Formula  Symmetry  System  Functional  WGP extinction ratio at λ = 193 nm [dB]  Wire-grid pass-axis transmission (193 nm) [%]
K2InGaS4  No. 15  gap: HSE06, wavelength: 193, period: 100, width: 30, height: 150  Meep, on r2SCAN with the gap of HSE06  36.9  24
chalcopyrite AgGaS2  -  gap: HSE06, wavelength: 193, period: 100, width: 30, height: 150  Meep, on r2SCAN with the gap of HSE06  35.5  24
Pd6Ga2S9  F222  -  Meep, on r2SCAN with the gap of HSE06  28.3  28
Pb2ScNbO6  No. 205  -  Meep, on r2SCAN with the gap of HSE06  32.3  26
SrGa2N2  R-3m  -  Meep, on r2SCAN with the gap of HSE06  30.8  26